Calculated properties

Q: What does r²SCAN+rVV10 give for the band of the O-H stretch of weakly hydrogen-bonded OH bonded to Si (the lower in wavenumber of 2 such; one mode per cell) at the reacting site before the step O-HfI3* + H2S → O-HfI2(SH)* + HI (earlier: HfI4 binds at O-H and loses I as HI) on α-cristobalite SiO2(101) with 4.9 single silanols per nm² (1.6 nm² cell)?
A: The mean internuclear distance r of the bonds taking part in the stretch is 0.969 Å, the interatomic force constant along the bond axis, from the Cartesian Hessian is 44.8 eV/Å² and the H···I hydrogen bond distance is 2.60 Å.

Q: What does HSE06-D3(BJ)//r²SCAN+rVV10 give for the reaction Ca* + 2 HCl(g) + TMEDA(g) → Ca vacancy holding 2 H + CaCl2(TMEDA)(g) (TMEDA = tetramethylethylenediamine) at a top Ca atom (originally bonded to 5 O) on bare CaO(100) (1.37 nm² cell) (remark: not checked against measurements)?
A: The total reaction energy per atom removed is -1.74 eV.

Q: What does r²SCAN on HSE06 geometries give for a P_Si-N_O pair in zircon (ZrSiO4) (charge -1, spin 1/2, about C1 symmetry, nucleus: O with 1 P at 1.55 Å and 2 Zr at 2.25 to 2.27 Å, 2.27 Å from the atom with the most spin) (remark: this charge is never the stable one; in a test radical the isotropic part was over 25% off the all-electron value)?
A: The isotropic hyperfine parameter a for ¹⁷O is 2.30 MHz and the ¹⁷O anisotropic hfi parameter (A∥ − a)/2 is -0.49 MHz.

Task: estimate the r²SCAN ΔSCF on r²SCAN+rVV10 geometries result for a C atom (bonded to 3 H and N; one of 8 alike) of intact adsorbed Hf(NMe2)4 on surface-hydroxylated m-HfO2(001) (7.6 OH_br/nm²) (coverage 0.95 × 10¹⁴ cm⁻²) (remark: its lab check passed, but had no case like this; at best metastable, as a reacted form is lower).
Answer: C 1s binding energy (referenced to the vacuum level of the adsorbate-free surface, calibrated to one measured line) 290.36 eV

Task: estimate the r2SCAN result for an O atom (bonded to 1 In and 2 Ga at 1.80 to 2.15 Å) in In-Ga-O in the amorphous phase (In:Ga at. ratio 1:2) (no defects, quench #6) (remark: such values missed their lab check; a learned potential made the glass).
Answer: ¹⁷O QCC (C_Q) 5.47 MHz and electric-field-gradient (EFG) asymmetry η 0.22

Q: What does RPBE on r²SCAN geometries give for the neutral Vac_Ru defect in ruthenium monoaluminide (#221) (remark: not checked against measurements)?
A: The formation energy relative to bulk Ru is 1.62 eV.

Q: What does r2SCAN give for interstitial H next to interstitial O in 4H-SiC (P63mc) (net spin 1 μB at charge 0 and 0 μB at charge -1, in a metastable form at charge -1) (remark: one charge is never the lowest (negative U); one charge would lose its carrier to a band)?
A: The ΔQ (0/-1) is 2.12 amu^½ Å and the maximum atomic displacement between charge states 0 and -1 is 0.31 Å.

Q: What does LAK on r²SCAN geometries give for an O atom (bonded to 1 In, 1 Ga and 2 Zn; to 1 In, 1 Ga and 1 Zn without the defect; 3.44 Å from the defect) at interstitial H (charge -1; as a hydroxyl; nearest metals Ga at 2.4 Å, In at 2.5 Å, Ga at 2.7 Å, Zn at 2.7 Å and In at 2.7 Å) in amorphous In-Ga-Zn oxide (In:Ga:Zn = 2:1:1) (remark: such values missed their lab check; a learned potential made the glass; metals trap two of the electrons, and in HSE06 such forms are almost never as stable as charge +1; includes a lasting rearrangement of the glass)?
A: The ¹⁷O QCC (C_Q) is 3.31 MHz.

Task: estimate the rev-vdW-DF2//r²SCAN+rVV10 result for clean beta-phase Si3N4(10-10) substrate after O3 adsorption (molecular adsorbate, areal density 0.76 nm⁻²) (remark: not checked against measurements; a bond of the surface opens).
Answer: adsorption energy (negative if bound) -6.25 eV

Q: What does CCSD(T)//ωB97X-D3(BJ) give for the capture of a free electron by vapor-phase CF3CHFCF3 with dissociation to CF3CHF⁻ + CF3 (parent molecule: 1,1,1,2,3,3,3-heptafluoropropane) (remark: not checked against measurements)?
A: The thermochemical reaction threshold ΔE(0 K) is 2.54 eV.

Q: What does r²SCAN + transition-state theory with a kT/h prefactor give for a near-interface N-Si2 dangling bond in the Si2N2O/Si(001) system (0.9 Å into the amorphous Si2N2O from interface 1, total charge +1, reaction: N-H → bare N + H in a nearby bond) (remark: one path at one site in one model; not checked against measurements)?
A: The log10 kr (s⁻¹, ZPE-corrected, T = 125 °C) is 6.8 and the log10 kr (s⁻¹, ZPE-corrected, T = 400 °C) is 9.5.

Task: estimate the HSE06 result for a Fe_Ga-Be_Ga pair in gallium mononitride (charge 0, spin 3, about C1 symmetry, nucleus: N with 3 Ga at 1.94 Å, 3.83 Å from the atom with the most spin) (remark: a state with opposed spins is lower; not HSE06's ground state).
Answer: isotropic ¹⁴N hfcc 5.05 MHz, axial part b of the ¹⁴N hyperfine interaction (A∥ = a_iso + 2b) 6.14 MHz, ¹⁴N nuclear quadrupole coupling constant 4.55 MHz, EFG asymmetry (Vxx − Vyy)/Vzz 0.01, atomic spin population (Voronoi partitioning) 0.803 electrons and s-orbital spin population in the atom's PAW sphere 0.021 electrons

Task: estimate the HSE06 result for a N_O-N_O pair in θ-aluminum(III) oxide (energetically preferred configuration in each charge state) (remark: not checked against measurements).
Answer: relaxation volume in charge state 0 3.7 Å^3, slope of the defect formation energy versus biaxial strain in the (001) plane (tensile positive) for charge state 0 -235 meV/% and strain coefficient of the formation energy for uniaxial stress along [100], tension positive, charge state q = 0 -118 meV/%

Q: What does r²SCAN+rVV10 give for the etch step CF4(g) → CF3 (on 1 O) + F (on 1 Ge) (CF4 breaking its C-F bond) on adsorbate-free rutile GeO2(110) (cell area 1.07 nm²) (remark: sensitive to the slab's thickness)?
A: The shift in the cell's outward dipole moment in the adsorbed-product state, referenced to the surface before the step is -0.10 e Å.

Q: What does rev-vdW-DF2 give for the reaction HI* + O* → OH* + I* on Sc/Si-terminated ScSi(010) (axes c < a < b) (remark: not checked against measurements)?
A: The surface reaction energy ΔE, each adsorbate in its own cell is -2.27 eV.

Task: estimate the r2SCAN result for a freestanding (112) thin film (t = 0.66 nm) of niobium monophosphide (#109) (6 atomic planes, asymmetric terminations, Nb-terminated upper surface with an ordered array of 3.4 Cl adatoms per nm², 300 K, current parallel to [11-1]) (remark: not checked against measurements; magnetic here, unlike the bulk, perhaps spuriously; functionals differ widely on its moments).
Answer: width-normalized ballistic conductance at ΔEF = -0.2 eV 1.94 G₀/nm, width-normalized ballistic conductance at ΔEF = -0.1 eV 1.94 G₀/nm, width-normalized ballistic conductance at ΔEF = +0.1 eV 1.35 G₀/nm and width-normalized ballistic conductance at ΔEF = +0.2 eV 1.26 G₀/nm

Task: estimate the PBEsol with a finer k-mesh on r²SCAN+rVV10 geometries result for a shorted metal-ferroelectric-metal structure of Pca2_1 Hf0.5Zr0.5O2(001) with W(110) as top and bottom electrodes (8 cation planes thick, ordered alloy, bcc W strained to fit the film, abrupt single-domain model, polarization counted from cubic fluorite, with 1/6 O removed for each outermost cation at its top interface, at the top electrode) (remark: the same calculation in r2SCAN+rVV10 missed its lab check; includes any change in the interface's bonding).
Answer: change in electron Schottky barrier height on polarization reversal (P away from minus toward the electrode) -0.33 eV

Q: What does RPBE on r²SCAN geometries give for Cd on Ag's site in Ag (Fm-3m) (remark: not checked against measurements)?
A: The E_sol(Cd) vs. bulk Cd is -0.12 eV.

Q: What does rev-vdW-DF2 give for the reaction Al(N(CH3)2)2(iPr-amd)* → Al(N(CH3)2)2* + iPr-amd* on Al-terminated NiAl(100) (iPr-amd: N,N'-diisopropylacetamidinate)?
A: The breaking Al-N bond distance at the TS is 2.39 Å, the imaginary frequency of the transition state (magnitude, rigid slab) is 60 cm-1, the net atomic Bader charges summed over the adsorbate in the transition state is -1.75 e and the ZPE difference between transition state and initial state is 0.03 eV.

Task: estimate the RPBE at r²SCAN's lattice result for Y on Al's site next to interstitial N in wurtzite AlN (P63mc) (charge +3, C1 symmetry, local vibrational mode: the 2nd highest of 2) (remark: the structure may be metastable in r2SCAN).
Answer: vibrational frequency in the harmonic approximation 942 cm-1

Task: estimate the rev-vdW-DF2 result for C2H5 on Ir(111) with 1.9 hfac nm⁻² preadsorbed (1.61 nm² cell, hfac: hexafluoroacetylacetonate) (remark: this method missed its lab check on clean surfaces).
Answer: E_f (vs. CH4(g), H2(g)) 0.81 eV

Q: What does HSE06 give for the B_i defect in Bi3SbTe6 (#166) (ordered alloy)?
A: The shortest B–Sb separation, defect charge +3 is 2.27 Å and the shortest B–Te separation, defect charge +1 is 2.31 Å.

Q: What does PBE0-D3(BJ) give for the gas-phase reaction CH3CH2N(CH3)CH3 → HN(CH3)2 + C2H4 (remark: not checked against measurements)?
A: The heat of reaction, ΔH, at 298 K is 99.9 kJ/mol and the ΔS at 298 K and 1 bar is 158 J/(mol K).

Q: What does r²SCAN+rVV10 give for N2 on clean Pt(111) (molecular adsorbate, areal density 0.94 nm⁻²)?
A: The deformation energy of the surface is 0.11 eV, the adsorbate contribution to the deformation energy is 0.01 eV, the interaction energy between the deformed adsorbate and the deformed surface is -0.50 eV, the nonlocal dispersion contribution to the adsorption energy is -0.16 eV, the zero-point energy change upon adsorption (ΔZPE) is 0.06 eV and the highest adsorbate harmonic frequency is 2280 cm-1.